DFT results

A pair made of substitutional As on the Si site and an O monovacancy (As_Si–V_O) in alpha-quartz SiO2 (charge 0, spin 1/2, about C1 symmetry, nucleus: O with 2 Si at 1.62 Å, 1.62 Å from the atom with the most spin, the lower in isotropic coupling's size of 2 such) was studied in HSE06, where its local p-channel spin population (PAW-sphere projection) equals 0.039 electrons.
An unsupported 1.7-nm-thick nanosheet with (001) faces, made of TiSi2 (Fddd) (with a the shortest axis and c the longest, 8 atomic layers, with 5.1 F atoms/nm² adsorbed in an ordered layer on the top face) was studied in RPBE on rescaled r2SCAN geometries (remark: this method missed its lab check on elements' work functions), where its WF (avg. of top and bottom faces) equals 4.57 eV.
Within r2SCAN, an O atom (bonded to 3 Ga; to 3 Ga and 1 Zn without the defect; 3.82 Å from the defect) at an O vacancy holding one H (charge -1; as H on metal; the missing O was bonded to 2 In and 1 Ga; nearest metals Ga at 1.9 Å, In at 2.0 Å, In at 2.2 Å, Zn at 3.3 Å and Zn at 3.4 Å) in low-density a-InGaZnO4 model with ρ = 4.75 g·cm⁻³ (remark: not checked against measurements; a learned potential made the glass; the structure isn't a minimum in HSE06; metals trap two of the electrons, and in HSE06 such forms are almost never as stable as charge +1; without the cell's charged background, about 0.2 eV higher per unit of positive charge; with the core hole its sign may differ) is found to have an initial-state chemical shift of the O 1s binding energy from its mean in the defect-free film of 0.43 eV and an O 1s BE shift (initial state only, same atom, defective minus pristine) of -0.82 eV.
The reaction N-H* + MoCl5 → N-MoCl4* + HCl at a full inhibitor layer of dichlorodimethylsilane (bound by SiMe2Cl2 + H* → SiC2H6Cl* + HCl; 2.6 per nm²), less one molecule per cell, on amorphous Si3N4 with 4.3×10¹⁴ cm⁻² NH2 and 4.3×10¹⁴ cm⁻² NH (1.16 nm² cell, gas at 10 Pa) was studied in transition-state theory on r2SCAN+rVV10 (remark: not checked against measurements; its edge-sharing tetrahedra may be unusually reactive; one patch of a glass that a learned potential made; the slab has a lower form; with estimated vibrations), where its log₁₀ of the net reaction rate per surface site (s⁻¹) at 250 °C, side reactions ignored equals -1.2, its log₁₀ of the net reaction rate per surface site (s⁻¹) at 400 °C, side reactions ignored equals -1.4 and its log₁₀ of the net reaction rate per surface site (s⁻¹) at 550 °C, side reactions ignored equals -1.5.
Within r2SCAN+rVV10, Ti-doped polar orthorhombic Hf0.5Zr0.5O2 (Pca2₁) with Ti on 9.38% of cation sites (stress-free, one quasi-random Zr15Hf14Ti3O64 cell, single domain, axis 1 the long one and 3 along the polarization as counted from fluorite) (remark: not checked against measurements) is found to have a second-order elastic constant C44 of 86 GPa, a second-order elastic constant C55 of 78 GPa and a second-order elastic constant C66 of 123 GPa.
Within RPBE//rev-vdW-DF2, loss of one Cl atom from adsorbed MoCl5 to the surface, forming MoCl4* and Cl*, on Si-terminated Mo5Si3(110) (remark: it probably has a faster way to split) is found to have an activation energy (Ea) relative to the adsorbed reactant state of 0.08 eV and an energy of the activated complex relative to the reactant in the gas phase of -1.86 eV.
Within ωB97M-V/C-PCM//B3LYP-D4, aqueous Si-O scission with HF as the etching species (Si(OSiH3)F2-OSiH3 cluster for SiO2) (no further explicit waters, etchant at 1 mol/L, an alternative to the lowest path found, associative path) (remark: this method missed its lab check) is found to have a free energy of activation ΔG_act (25 °C, max. rise from reactants or any prior minimum) of 112.1 kJ mol⁻¹.
Within r2SCAN+rVV10 + transition-state theory with a kT/h prefactor, near-interfacial V_O in an amorphous HfO2/In2O3 bilayer, both layers amorphous (1.6 Å into the amorphous In2O3 from interface 2, total charge 0, reaction: the O vacancy + H2 → 2 H on its cations) (remark: one path at one site in one model; may include a change elsewhere in the stack; not checked against measurements) is found to have a log10 of the reverse-reaction rate per second with zero-point vibrational energy correction, 125 °C of 4.2 and a log10 of the reverse-reaction rate per second with zero-point vibrational energy correction, 400 °C of 8.0.
Within rev-vdW-DF2, CH2C on tetragonal MoSi2(112) with Si termination (remark: this method missed its lab check; the surface itself rearranges) is found to have a formation energy (reference species: CH4(g), H2(g)) of 2.03 eV.
the reaction SiF4* → SiF3* + F* on Si-terminated MnP-type RhSi(011) (axes b < a < c) was studied in rev-vdW-DF2 (remark: this method missed its lab check), where its activation energy (Ea) relative to the adsorbed reactant state equals 0.69 eV and its energy of the activated complex relative to the reactant in the gas phase equals 0.46 eV.
Within r2SCAN, the Ag interstitial (Ag_i) in 4H-SiC (net spin 1 μB at charge +2 and 0 μB at charge +1, in a metastable form at charge +1) (remark: this method missed its lab check) is found to have a (+/2+) defect level above the top of the valence band of 0.30 eV and a (+/2+) defect level below the bottom of the conduction band of 2.31 eV.
Within transition-state theory on HSE06-D3(BJ)//r2SCAN+rVV10, the reaction O-H* + HfCp2Cl2 → O-Hf(C5H5)2Cl* + HCl (HfCp2Cl2 = dichlorobis(cyclopentadienyl)hafnium) at a full inhibitor layer of acetylacetone (enol) (bound by Hacac + OH* → C5H7O2* + H2O; 3.3 per nm²) on amorphous HfO2 with 6.7 OH/nm² (1.19 nm² cell, gas at 10 Pa) (remark: not checked against measurements; from a constrained structure, not a true saddle; one patch of a glass that a learned potential made; the final products' energy is unknown; with estimated vibrations) is found to have a log₁₀ of the net reaction rate per surface site (s⁻¹) at 150 °C, side reactions ignored of -34.5, a log₁₀ of the net reaction rate per surface site (s⁻¹) at 250 °C, side reactions ignored of -28.0 and a log₁₀ of the net reaction rate per surface site (s⁻¹) at 350 °C, side reactions ignored of -23.6.
Within transition-state theory on optB88-vdW//r2SCAN+rVV10, the reaction Mo(C6H6)2 → C12H11Mo* + H* (by C-H scission) at a full inhibitor layer of acetic acid (bound by AcOH → C2H3O* + O* + ½ H2; 3.9 per nm²) on bare Mo(110) (1.54 nm² cell, gas at 10 Pa) (remark: not checked against measurements; the top may be a constrained point on the way into the layer; with estimated vibrations) is found to have an activation energy of the reaction from the adsorbed state, from the local Arrhenius slope at 250 °C of 2.24 eV, a log10 of the first-order rate constant for reaction of the adsorbed species, in s⁻¹, at 250 °C of -9.8 and a log10 of the rate constant of the reverse reaction in s⁻¹ at 250 °C of 7.2.
wurtzite Al0.67Sc0.33N with In on 8.33% of the cation sites (stress-free, one quasi-random Al28Sc16In4N48 cell, single domain) was studied in r2SCAN (remark: the same calculation in r2SCAN+rVV10 missed its lab check), where its piezoelectric charge constant d33 equals 18.9 pm/V, its piezoelectric charge constant d31 equals -7.0 pm/V, its piezoelectric charge constant d15 equals -2.7 pm/V and its substrate-clamped piezoelectric response d33,f along c equals 10.51 pm/V.
Ce-doped polar orthorhombic Hf0.5Zr0.5O2 (Pca2₁) with Ce on 6.25% of cation sites (stress-free, one quasi-random Hf15Zr15Ce2O64 cell, uniform polarization reversal through the tetragonal structure) was studied in LDA (remark: the same calculation in r2SCAN+rVV10 missed its lab check; real films switch at far lower fields), where its intrinsic coercive field for forward switching, from the steepest slope of the energy path equals 11.8 MV/cm and its intrinsic coercive field for backward switching, from the steepest slope of the energy path equals 11.4 MV/cm.
Within HSE06 ΔSCF, a Ga atom (bonded to 5 O at 1.84 to 2.11 Å; 6.9 Å into the amorphous InGaZnO4 from the interface) in a stack of amorphous HfO2 on amorphous InGaZnO4 (remark: atoms' shifts narrowly missed their lab check; one small model of the interface) is found to have a Ga 2p chemical shift from the average binding energy in the bulk-like region of the amorphous InGaZnO4 of 0.25 eV.
Within TASK on r2SCAN geometries, Hf-doped ZnO (P63mc, 1.39% of Zn sites substituted, 5.9×10²⁰ cm⁻³) (periodic array of neutral dopants, at the undoped r2SCAN lattice, no spin-orbit coupling) (remark: not checked against measurements) is found to have a number of delocalised electrons contributed per dopant of 2.
Within r2SCAN+rVV10, a free-standing (111) slab of monoclinic (P21/c) ZrO2 with 5 cation layers (with 4 × (O added as a peroxide) on each face per 49 Å² cell) (remark: not checked against measurements; rough) is found to have a triplet–singlet energy difference (positive when the singlet is lower) of 3.5 eV.
Within transition-state theory on optB88-vdW//r2SCAN+rVV10, tetrakis(tert-butoxo)hafnium adsorbed on a full inhibitor layer of 3-hexyne (bound by hexyne → C6H9* + ½ H2; 3.4 per nm²), less one molecule per cell, on bare W(110) surface (1.48 nm² cell, gas at 10 Pa) (remark: not checked against measurements; its electronic state is in doubt; with estimated vibrations) is found to have a log10 θeq of the intact molecule at 250 °C, neglecting reactions of -4.7.
thermal ABC-type ALD of Mo3Si (A = MoBr4, B = SiHCl3, C = H2) on Si-terminated Mo3Si(110) (doses: 10 Pa for 2 s then 100 Pa for 10 s then 100 Pa for 10 s, with 5 s purges) was studied in a mean-field microkinetic model on RPBE//rev-vdW-DF2 (worse than guessing on published processes) (remark: this model missed its lab check; growth from the precursor alone may be false; no growth of Mo3Si; that may be false, as this functional puts deposition too far uphill), where its net areal density of Mo atoms added per cycle at 100 °C equals 0.015 atoms/nm² and its net areal density of Si atoms added per cycle at 100 °C equals 0.0052 atoms/nm².
Within rev-vdW-DF2//r2SCAN+rVV10, the reaction PH3(g) → PH2* + H* (dissociative adsorption) at facing atoms of two dimer rows (bare Si and bare Si) on clean Si(001)-2×1 (2.36 nm² cell) (remark: r2SCAN+rVV10 missed its lab check on barriers; a state with two lone dangling bonds may have a lower, spin-polarized form) is found to have a forward reaction barrier from the adsorbed state of 0.33 eV, a transition-state energy relative to the separated reactants of -0.81 eV and an activation energy of the reverse reaction of 0.94 eV.
Within HSE06, substitutional C on the O site (C_O) in c-In2O3 (in its lowest form at each charge) (remark: not checked against measurements) is found to have a relaxation volume at charge +2, Fermi level at the top of the valence band of 14.1 Å³, a V_rel (q = +2, EF = CBM) of 26.0 Å³, a minimum dE_f/dε over defect orientations for biaxial tensile strain in the (001) plane, q = +2, EF at the VBM of -239 meV/%, a maximum dE_f/dε over defect orientations for biaxial tensile strain in the (001) plane, q = +2, EF at the VBM of -81 meV/%, a dE_f/dε for uniaxial stress ∥ [110] (ε > 0 in tension, q = +2, EF = E_VBM, min. over orientations) of -94 meV/% and an upper limit over orientations of the formation energy vs. tensile strain slope, uniaxial stress along [110], charge +2, Fermi energy at the valence band edge of 22 meV/%.
adsorbed CH3N(C)CH2 on Rh(111) was studied in RPBE//rev-vdW-DF2 (remark: the same calculation in rev-vdW-DF2 missed its lab check), where its reaction energy to form it from the gases CH4, NH3 and H2 equals 4.41 eV.
Within RPBE-D3//r2SCAN+rVV10, AlMe2Cl adsorbed on bare anatase TiO2(101) (coverage 0.86 per nm², intact) (remark: not checked against measurements) is found to have an adsorption energy relative to half a free dimethylaluminum chloride molecule, [AlMe2Cl]2 of -1.23 eV.
An O atom (bonded to 4 Hf at 2.11 to 2.27 Å; 3.3 Å into the amorphous HfO2 from the electrode's outer plane) in a stack of amorphous HfO2 between Ru(0001) electrodes was studied in r2SCAN ΔSCF (remark: atoms' shifts narrowly missed their lab check; one small model of the interface; the stack has a lower, rebuilt form; the shift's zero is unsure by a few tenths of an eV), where its O 1s core-electron binding energy shift (ΔCEBE), zeroed at the mean for amorphous HfO2 lying 3 to 5.5 Å from the metal equals 0.12 eV.
Within r2SCAN+rVV10, the ligand transfer F* + BBr3 → Br* + BFBr2, which hands Br to a top Al atom (originally bonded to 3 O and 3 F) on fluorinated α-Al2O3 (0001) surface with an F coverage of 15.3 nm⁻² (1.37 nm² cell) is found to have a Bader charge of the reacting Al atom at the transition state of 2.60 e, a Bader charge of the reacting F atom at the transition state of -0.90 e, a Bader charge of the reacting B atom at the transition state of 1.80 e and a Bader charge of the reacting Br atom at the transition state of -0.59 e.
A pair made of substitutional As on the N site and the H interstitial (As_N–H_i) in wurtzite GaN (P63mc) (in its lowest form at each charge) was studied in DD-r2SCAN (remark: not checked against measurements), where its relaxation volume at charge +1, Fermi level at the top of the valence band equals 21.8 Å³, its V_rel (q = +1, EF = CBM) equals 27.9 Å³, its strain derivative of the defect formation energy, dE_f/dε, for biaxial tension in the (001) plane, q = +1, EF at the VBM equals -538 meV/%, its dE_f/dε for uniaxial stress ∥ [100] (ε > 0 in tension, q = +1, EF = E_VBM, min. over orientations) equals -196 meV/% and its upper limit over orientations of the formation energy vs. tensile strain slope, uniaxial stress along [100], charge +1, Fermi energy at the valence band edge equals -152 meV/%.
a single Sn adatom on bare θ-TaN(0001), ending in Ta (unreacted with the surface) was studied in PBEsol (remark: the same calculation in r2SCAN+rVV10 missed its lab check; the program warned about an electronic state), where its Eb = E_slab + E_atom − E_slab+atom equals 4.77 eV.
An O atom (of a hydroxyl; neighbours Ga at 2.02 Å (which has 5 O), Zn at 2.07 Å (4 O), In at 2.48 Å (6 O); H at 0.979 Å; 0.98 Å from the defect) at interstitial H (charge +1; as a hydroxyl; nearest metals Ga at 2.5 Å, Zn at 2.6 Å, In at 2.8 Å, In at 2.8 Å and In at 3.0 Å) in amorphous In-Ga-Zn oxide (In:Ga:Zn = 2:2:1) (1 eV broadening, energy scale calibrated to ZnO's measured peak) was studied in LAK with a full core hole on r2SCAN geometries (remark: such values missed their lab check; a learned potential made the glass), where its O K-edge absorption threshold (taken at a cross-section of 0.25 Mb) equals 533.63 eV, its O K-edge XAS centroid (528–548 eV) equals 538.99 eV and its position of the only O K-edge absorption peak equals 537.2 eV.
Within PBE0-D3(BJ), the gas-phase reaction SiF3(OMe) → SiF3 + OMe (remark: not checked against measurements) is found to have a bond-breaking enthalpy at 298 K of 492.4 kJ mol⁻¹ and a reaction entropy ΔSr (298 K, 1 bar) of 165 J/(mol K).
Within LAK + Landauer transport, B guest atoms at the symmetric (10-13)[1-210] tilt boundary of hcp Ru (interstitial, 1.5 solute atoms per nm²) (remark: the same calculation in r2SCAN missed its lab check on pure metals' clean boundaries; may not be converged) is found to have a ΔRA relative to the clean boundary of 0.014 fΩ m², a specific resistance (resistance × area) of 0.332 fΩ m², an average reflection probability R of 37.0 % and a Landauer conductance per unit cross-sectional area of 1.115 ×10¹⁵ S/m².
gaseous GaH2(OSiMe3) (name: dihydrido(trimethylsiloxo)gallium) was studied in ωB97M-V without VV10//ωB97X-D3(BJ) (remark: not checked against measurements), where its mean electronic polarisability at zero frequency equals 14.0 Å³.